Calculated properties

CH3OH* → CH3O* + H* step on the (101) face of Al/Cu-terminated θ-CuAl2
functional: harmonic transition-state theory on rev-vdW-DF2
remark: this method missed its lab check on barriers
200 °C forward rate constant, log10(k/s⁻¹): 10.3
300 °C forward rate constant, log10(k/s⁻¹): 10.7
400 °C forward rate constant, log10(k/s⁻¹): 11.1
base-10 logarithm of the per-site reverse rate constant in s⁻¹ at 300 °C and unit coverages: 2.4
log10 of the reaction probability per incident gas molecule at 300 °C: -0.1

reaction Ir(CH2CHCHCH2)(Cp)* → Ir(CH2CHCCH2)(Cp)* + H* on Ir(111) precovered with 5.6 CO per nm², slab area 1.61 × 10⁻¹⁴ cm² per cell
functional: harmonic transition-state theory on optB88-vdW//rev-vdW-DF2
remark: the same calculation in rev-vdW-DF2 missed its lab check on clean surfaces' barriers; the barrier may be too low, as DFT didn't follow the whole path; the saddle is mainly another motion than the bond's breaking; may be too fast, as any rise to the separated fragments isn't counted
200 °C forward rate constant, log10(k/s⁻¹): 9.7
300 °C forward rate constant, log10(k/s⁻¹): 10.3
400 °C forward rate constant, log10(k/s⁻¹): 10.7

CH2C(O)CHCCH* → CH2C(O)CHCC* + H* on Al/Ru-terminated RuAl(110)
functional: harmonic transition-state theory on r2SCAN+rVV10//rev-vdW-DF2
remark: the same calculation in rev-vdW-DF2 missed its lab check on barriers; the slab's lower magnetic state isn't used
200 °C forward rate constant, log10(k/s⁻¹): 9.5
300 °C forward rate constant, log10(k/s⁻¹): 10.1
400 °C forward rate constant, log10(k/s⁻¹): 10.6
base-10 logarithm of the per-site reverse rate constant in s⁻¹ at 300 °C and unit coverages: 6.5

elementary step HCOOH* → CHOH* + O* on the Ru(0001) surface precovered by 1.3 chd nm⁻², 1.59 nm² cell, chd: 1,3-cyclohexadiene
functional: harmonic transition-state theory on r2SCAN+rVV10//rev-vdW-DF2
remark: the same calculation in rev-vdW-DF2 missed its lab check on clean surfaces' barriers; the search may have missed a lower arrangement of the layer
200 °C forward rate constant, log10(k/s⁻¹): 5.1
300 °C forward rate constant, log10(k/s⁻¹): 6.3
400 °C forward rate constant, log10(k/s⁻¹): 7.2

reaction AlH3(N(CH3)3)* → AlH2(N(CH3)3)* + H* on Al/Ir-terminated IrAl(110) precovered with 3.9 Al per nm², slab area 1.02 × 10⁻¹⁴ cm² per cell
functional: harmonic transition-state theory on rev-vdW-DF2
remark: this method missed its lab check on clean surfaces' barriers; the surface itself rearranges; the barrier may be far too high, as the path may not begin at the reactant's lowest pose; the saddle has no imaginary mode on a rigid slab; an earlier saddle may be higher; may be too fast, as any rise to the separated fragments isn't counted
200 °C forward rate constant, log10(k/s⁻¹): 11.0
300 °C forward rate constant, log10(k/s⁻¹): 11.5
400 °C forward rate constant, log10(k/s⁻¹): 11.9

reaction Al(CH3)2ClF* → Al(CH3)2Cl* + F* on Al-terminated D023-ZrAl3(110)
functional: harmonic transition-state theory on optB88-vdW//rev-vdW-DF2
remark: the same calculation in rev-vdW-DF2 missed its lab check on barriers
200 °C forward rate constant, log10(k/s⁻¹): 2.6
300 °C forward rate constant, log10(k/s⁻¹): 4.4
400 °C forward rate constant, log10(k/s⁻¹): 5.7
base-10 logarithm of the per-site reverse rate constant in s⁻¹ at 300 °C and unit coverages: 7.3

reaction MoCp2Cl2* → MoCpCl2* + (Cp)* on Mo(110) precovered with 5.7 CH3 per nm², slab area 1.75 × 10⁻¹⁴ cm² per cell
functional: harmonic transition-state theory on r2SCAN+rVV10//rev-vdW-DF2
remark: the same calculation in rev-vdW-DF2 missed its lab check on clean surfaces' barriers; an adsorbed state may be short-lived; no saddle, and the path may rise further; may be too fast, as any rise to the separated fragments isn't counted
200 °C forward rate constant, log10(k/s⁻¹): 7.2
300 °C forward rate constant, log10(k/s⁻¹): 8.3
400 °C forward rate constant, log10(k/s⁻¹): 9.1

splitting of surface-bound H2O into surface-bound OH and H on the Al/Rh-terminated (110) face of RhAl already carrying 3.0 AlCl adsorbates per square nanometer, slab area 1.01 × 10⁻¹⁴ cm² per cell
functional: harmonic transition-state theory on optB88-vdW//rev-vdW-DF2
remark: the same calculation in rev-vdW-DF2 missed its lab check on clean surfaces' barriers; the search may have missed a lower arrangement of the layer
200 °C forward rate constant, log10(k/s⁻¹): 6.9
300 °C forward rate constant, log10(k/s⁻¹): 7.9
400 °C forward rate constant, log10(k/s⁻¹): 8.6
base-10 logarithm of the per-site reverse rate constant in s⁻¹ at 300 °C and unit coverages: 3.9

splitting of surface-bound AlH(CH3)2 into surface-bound Al(CH3)2 and H on the Al/Co-terminated (110) face of CoAl already carrying 6.6 CO adsorbates per square nanometer, slab area 0.91 × 10⁻¹⁴ cm² per cell
functional: harmonic transition-state theory on r2SCAN+rVV10//rev-vdW-DF2
remark: the same calculation in rev-vdW-DF2 missed its lab check on clean surfaces' barriers; only an estimate, as no saddle converged; the slab's lower magnetic state isn't used
200 °C forward rate constant, log10(k/s⁻¹): 10.2
300 °C forward rate constant, log10(k/s⁻¹): 10.6
400 °C forward rate constant, log10(k/s⁻¹): 10.9
base-10 logarithm of the per-site reverse rate constant in s⁻¹ at 300 °C and unit coverages: 8.5
log10 of the unblocked reaction probability per gas-surface encounter at 300 °C (no blocking by the layer): 0.0

the reaction CH3N(CH2)NH* → CH3N(CH)NH* + H* on Pt(111)
functional: harmonic transition-state theory on r2SCAN+rVV10//rev-vdW-DF2
remark: the same calculation in rev-vdW-DF2 missed its lab check on barriers
200 °C forward rate constant, log10(k/s⁻¹): 7.5
300 °C forward rate constant, log10(k/s⁻¹): 8.8
400 °C forward rate constant, log10(k/s⁻¹): 9.7
base-10 logarithm of the per-site reverse rate constant in s⁻¹ at 300 °C and unit coverages: 6.3

SiF2I* → SiF2* + I* on Co/Si-terminated CoSi2(110)
functional: harmonic transition-state theory on optB88-vdW//rev-vdW-DF2
remark: the same calculation in rev-vdW-DF2 missed its lab check on barriers
200 °C forward rate constant, log10(k/s⁻¹): 11.7
300 °C forward rate constant, log10(k/s⁻¹): 11.9
400 °C forward rate constant, log10(k/s⁻¹): 12.1
base-10 logarithm of the per-site reverse rate constant in s⁻¹ at 300 °C and unit coverages: 12.4

the reaction Ni(CH2CHCH2)(Cp)* → Ni(Cp)* + CH2CHCH2* on Ni-terminated δ-Ni2Si(100) (axes b < a < c) precovered with 2.9 N(CH3)2 per nm², 1.05 nm² cell
functional: harmonic transition-state theory on rev-vdW-DF2
remark: this method missed its lab check on clean surfaces' barriers; the layer rearranges into a higher form than its reference, and a lower one may exist; an adsorbate's ring lies on the surface, and has nearly left its metal; the surface itself rearranges; may be too fast, as any rise to the separated fragments isn't counted
200 °C forward rate constant, log10(k/s⁻¹): 5.7
300 °C forward rate constant, log10(k/s⁻¹): 7.1
400 °C forward rate constant, log10(k/s⁻¹): 8.1

the reaction MoF5* → MoF4* + F* on Si-terminated tetragonal MoSi2(112) precovered with 6.5 CH3 per nm², 1.24 nm² cell
functional: harmonic transition-state theory on r2SCAN+rVV10//rev-vdW-DF2
remark: the same calculation in rev-vdW-DF2 missed its lab check on clean surfaces' barriers; the surface itself rearranges; the layer rearranges into a higher form than its reference, and a lower one may exist; the layer has a lower arrangement that the search missed; the saddle has no imaginary mode on a rigid slab; may include a further rebuilding of the surface; may be too fast, as any rise to the separated fragments isn't counted
200 °C forward rate constant, log10(k/s⁻¹): 1.6
300 °C forward rate constant, log10(k/s⁻¹): 3.4
400 °C forward rate constant, log10(k/s⁻¹): 4.8

adsorbed Rh(acac)(CO)2 → adsorbed Rh(CO)2 + adsorbed acac on Rh(111) pre-covered by C2H5 at 5.1 nm⁻², 1.57 nm² cell, acac: acetylacetonate
functional: harmonic transition-state theory on RPBE//rev-vdW-DF2
remark: the barrier may be too high, as the path starts above the reactants' lowest state; a lower path may have been missed; may be too fast, as any rise to the separated fragments isn't counted; the reactant is unbound in this method, so this means little
200 °C forward rate constant, log10(k/s⁻¹): -22.2
300 °C forward rate constant, log10(k/s⁻¹): -16.2
400 °C forward rate constant, log10(k/s⁻¹): -12.0

the reaction Al(iPr-amd)Cl* → AlCl* + iPr-amd* on Al-terminated NiAl(100), iPr-amd: N,N'-diisopropylacetamidinate
functional: harmonic transition-state theory on RPBE//rev-vdW-DF2
remark: DFT didn't follow the whole path
200 °C forward rate constant, log10(k/s⁻¹): 3.8
300 °C forward rate constant, log10(k/s⁻¹): 5.5
400 °C forward rate constant, log10(k/s⁻¹): 6.6
base-10 logarithm of the per-site reverse rate constant in s⁻¹ at 300 °C and unit coverages: -5.1

surface reaction Hf(NH2)I3_ads → HfI3_ads + NH2_ads at the Hf/N-terminated (100) surface of HfN
functional: harmonic transition-state theory on rev-vdW-DF2
remark: this method missed its lab check on barriers
200 °C forward rate constant, log10(k/s⁻¹): -2.1
300 °C forward rate constant, log10(k/s⁻¹): 0.5
400 °C forward rate constant, log10(k/s⁻¹): 2.4
base-10 logarithm of the per-site reverse rate constant in s⁻¹ at 300 °C and unit coverages: 11.8